DFT results

According to OFR2, W₂Pt₆CuAg₃ in I4mm (remark: doubtful: it includes the strain energy of another functional's geometry) has a mixing energy relative to WPt₃Cu₂ and WPt₃Ag₂ in the P4/mmm structure of 16.05 meV atom⁻¹.